Computed values

We ran PBE0-D4//rev-vdW-DF2 on solid Zr(C20H29)(C7H7) (C20H29 has SMILES c1c(C2CCCC2)c[c-](C2CCCC2)c1C1CCCC1, C7H7 has SMILES C1=CC=C[CH-]C=C1) (molecular crystal, space group Pna21, 8 formula units per primitive cell, an ordered model of a disordered crystal) (remark: the same calculation in rev-vdW-DF2 missed its lab check on differences between like compounds) and found that its static sublimation energy (no vibrations) is 136.7 kJ/mol, its sublimation enthalpy at 298 K (estimated as the static energy minus 2RT) is 131.8 kJ/mol and its D4 dispersion part of the static sublimation energy is 160.9 kJ/mol.

When solid Fe(C5F5)(C5H5) (C5F5 has SMILES Fc1c(F)c(F)[c-](F)c1F) (molecular crystal, space group P21/m, Z = 2 in the primitive cell) is calculated with r2SCAN-D4//rev-vdW-DF2 (remark: the same calculation in rev-vdW-DF2 missed its lab check on differences between like compounds), the static sublimation energy (no vibrations) is 74.3 kJ/mol, the sublimation enthalpy at 298 K is 69.1 kJ/mol and the D4 dispersion part of the static sublimation energy is 43.0 kJ/mol.